* Tl2NpF6 (P42/mnm), 237Np Mössbauer spectrum: r²SCAN isomeric shift of Np referred to NpAl2 -6 mm/s
* Np2LiRbTe4 (Cmcm), 237Np nuclear gamma resonance (NGR) spectrum: r2SCAN+rVV10 isomeric shift of Np referred to NpAl2 25 mm/s